Calculated properties

According to LDA, MgYInSiO6 [R3, No. 146] has a B_0 of 180 GPa.

At the PBEsol level, Rh3AuAl4 [P4/mmm, No. 123] shows a B_0 of 188 GPa.